According to DFT (PBE), HfTiZr2S8 (space group C222) ((100)-plane biaxial strain: +1.5%) (remark: doubtful: the gap is so narrow that the bands may be inverted) has a hole effective mass (harmonic mean over directions) of 1.076 m₀.

According to PBEsol+D3, Ga3AlP4 (space group P3m1) has a hole effective mass (harmonic mean over directions) of 0.285 m₀.

At the r2SCAN meta-GGA level, InGa2Al2N5 (space group R3m) ((11-20)-plane biaxial strain: -0.8%) shows a hole effective mass (harmonic mean over directions) of 0.693 m₀, a strain energy per atom of 1.983 meV/atom and a mean biaxial stress (tension positive) of -3.219 GPa.

According to DFT (PBE), AlNbO4 (space group P21) (at the lattice parameters of ScNbO4) (remark: doubtful) has a hole effective mass (harmonic mean over directions) of 2.130 m₀.

According to PBE+D3, cubic K2SiF6 (-0.8% uniaxial deformation along [001]) (remark: doubtful) has a hole effective mass (harmonic mean over directions) of 5.517 m₀.

At the r2SCAN meta-GGA level, Zn7S4Se3 (space group R3m) ((0001)-plane biaxial strain: -0.8%) shows a hole effective mass (harmonic mean over directions) of 0.424 m₀, a strain energy per atom of 1.355 meV/atom and a mean biaxial stress (tension positive) of -1.194 GPa.

According to DFT-LDA, demicheleite-(Cl) (BiSCl) (space group Pnma) (at 6 GPa) has a hole effective mass (harmonic mean over directions) of 0.516 m₀.

At the r2SCAN meta-GGA level, CdSnO3 (space group C2/m) (remark: doubtful) shows a hole effective mass (harmonic mean over directions) of 1.533 m₀.

At the DFT (PBEsol) level, Ta3NbN4O4 (space group Cm) (-2% biaxial strain in the (100) plane) shows a hole effective mass (harmonic mean over directions) of 1.105 m₀.

At the GFN1-xTB (tight binding) level, GeSi5N8 (space group Pm) ((001)-plane biaxial strain: -0.75%) shows a hole effective mass (harmonic mean over directions) of 1.859 m₀, a strain energy per atom of 1.316 meV/atom and a mean biaxial stress (tension positive) of -2.444 GPa.

According to DFT (PBE), Ge3Si3N8 (space group C2) ((100)-plane biaxial strain: -1%) (remark: doubtful) has a hole effective mass (harmonic mean over directions) of 1.366 m₀.

According to revTPSS, MgSn2O3 (space group P3m1) (remark: doubtful: the gap is so narrow that the bands may be inverted) has a hole effective mass (harmonic mean over directions) of 1.534 m₀.

According to DFT (PBEsol), CaLaAlO4 (space group I4mm) has a hole effective mass (harmonic mean over directions) of 1.385 m₀.

At the DFT-LDA level, ScGe2SbSe5 (space group P3m1) (under biaxial strain of -2.25% in the (0001) plane, other dimensions fixed) (remark: doubtful: the gap is so narrow that the bands may be inverted) shows a hole effective mass (harmonic mean over directions) of 0.447 m₀.

At the DFT (PBEsol) level, Sc2TaVO8 (space group I-4) ((001)-plane biaxial strain: -1%) shows a hole effective mass (harmonic mean over directions) of 2.074 m₀, a strain energy per atom of 2.753 meV/atom and a mean biaxial stress (tension positive) of -4.246 GPa.

At the r2SCAN meta-GGA level, Ba2GaVO6 (space group Pmm2) shows a hole effective mass (harmonic mean over directions) of 1.499 m₀.

At the DFT (PBE) level, Y2TaNbO8 (space group C222) (-1.2% uniaxial strain along [001]) (remark: doubtful) shows a hole effective mass (harmonic mean over directions) of 2.959 m₀.

At the SCAN level, SnMgO2 (space group P4mm) (remark: doubtful) shows a hole effective mass (harmonic mean over directions) of 1.611 m₀.

At the DFT (PBEsol) level, MgCdZn2Se4 (space group Cm) shows a hole effective mass (harmonic mean over directions) of 0.282 m₀.

According to mBJ, ScZnInO4 (space group R3m) has a hole effective mass (harmonic mean over directions) of 2.132 m₀.

According to DFT (PBEsol), rock-salt RbI (space group Fm-3m) (pressure: 4.5 GPa) has a hole effective mass (harmonic mean over directions) of 0.742 m₀.

According to DFT (PBE), BaMgTe2O7 (space group Ama2) (-3% uniaxial deformation along [100]) (remark: doubtful) has a hole effective mass (harmonic mean over directions) of 1.546 m₀.

According to PBE+D3(BJ), GaAlAs2 (space group P3m1) (at 1.5 GPa) has a hole effective mass (harmonic mean over directions) of 0.185 m₀.

According to DFT (PBE), half-Heusler ScPdSb (remark: doubtful: the gap is so narrow that the bands may be inverted) has a hole effective mass (harmonic mean over directions) of 0.294 m₀.

At the SCAN level, Na2TaNbO6 (space group Fm-3m) (remark: doubtful) shows a hole effective mass (harmonic mean over directions) of 1.601 m₀.

According to DFT (PBE), Ge2Sb2S5 (space group P-3m1) has a hole effective mass (harmonic mean over directions) of 0.364 m₀.

At the DFT-LDA level, Sr2HfSnO6 (space group I4/m) (remark: doubtful) shows a hole effective mass (harmonic mean over directions) of 2.197 m₀.

At the DFT-LDA level, HfSSe (space group R3m) (remark: doubtful: the gap is so narrow that the bands may be inverted) shows a hole effective mass (harmonic mean over directions) of 0.293 m₀.

According to r²SCAN+rVV10, LuAlO3 (space group P63/mmc) has a hole effective mass (harmonic mean over directions) of 1.198 m₀.

At the revPBE+D3(BJ) level, AlB3N3P (space group Pmm2) shows a hole effective mass (harmonic mean over directions) of 0.916 m₀.

At the DFT-LDA level, ZrGeO4 (space group P-4m2) (remark: doubtful) shows a hole effective mass (harmonic mean over directions) of 1.470 m₀.

At the r²SCAN+D3(BJ) level, InGaSe2 (space group P-6m2) (+1.6% biaxial strain in the (0001) plane) shows a hole effective mass (harmonic mean over directions) of 0.247 m₀, a strain energy per atom of 4.100 meV/atom and a mean biaxial stress (tension positive) of 1.507 GPa.